First-principles data

According to r²SCAN+rVV10, an isolated ZnO(0001) slab of 7 cation planes built from the P6_3mc wurtzite phase (2×2 cell, with 2 × (OH⁻ added on the positive face and H⁺ added on the negative face), doped with 2 N for O and 1 O vacancy per 36 Å² cell, dopants in the outermost cation layer at the polarization's positive face) (remark: not checked against measurements) has a N–N nearest-neighbour separation of 3.87 Å, a shortest N–vacancy distance d(N–V_O) of 2.66 Å and a mean bond-vector change far from the dopant atoms of 0.01 Å.